MgZnCo4S8 (F-43m), (111)-plane biaxial strain: -1%; GW (G₀W₀@r²SCAN) (remark: doubtful: the k-points may have missed a band edge, or a crossing of bands); theoretical E_gap 1.4 eV